the (100) MgZn2O3 surface (Imm2) (outermost layer MgZn2O3, subsurface MgZn2O3) was studied in DFT-r2SCAN, where its outward relaxation of surface Mg atoms relative to the slab center equals -0.10 Å, its outward relaxation of surface Zn atoms relative to the slab center equals -0.25 Å and its outward relaxation of surface O atoms relative to the slab center equals -0.02 Å.